Computed values

## (100) Ca1 Ni2 P4 surface in Fddd, 3.8 Å film
r2SCAN results
work function: 4.43 eV

## (001) Au1 La4 Ru1 surface in C2/c, 12.2 Å film
vdW-DF2 results
work function: 2.09 eV

## (101) Au1 Zr1 surface in P4/mmm, 9.8 Å film
HSE06 results
work function: 4.19 eV

## RhSn in P63/mmc, (10-10) surface, 10.1 Å film
LDA results
work function: 4.50 eV

## (100) Mn3 Ni1 surface in I4/mmm, 3.5 Å film
HSE06 results
work function: 3.62 eV

## MgYRh in P-62m, (10-10) surface, 18.8 Å film
r2SCAN+SOC results
work function: 2.99 eV

## SrZn2AlSi in I4mm, (100) surface, 10.6 Å film
SG4 results
work function: 3.47 eV

## CaPtPdGa2 in P4/nmm, (100) surface, 4.1 Å film
HISS results
work function: 3.78 eV